gas-phase reaction TiBr2 → TiBr + Br by PBE0-D3(BJ) → reactant Ti-Br distance to the leaving group 2.381 Å, total Wiberg-Mayer bond order to the leaving ligand 0.85, relaxed force constant of the bond that breaks 181 N/m, Bader charge of the leaving ligand in the reactant -0.68 e, vertical electronic dissociation energy (unrelaxed fragments) 431 kJ/mol
gas-phase reaction TiBr(OMe)3 → Ti(OMe)3 + Br by PBE0-D3(BJ) → reactant Ti-Br distance to the leaving group 2.396 Å, total Wiberg-Mayer bond order to the leaving ligand 0.85, relaxed force constant of the bond that breaks 176 N/m, Bader charge of the leaving ligand in the reactant -0.63 e, vertical electronic dissociation energy (unrelaxed fragments) 415 kJ/mol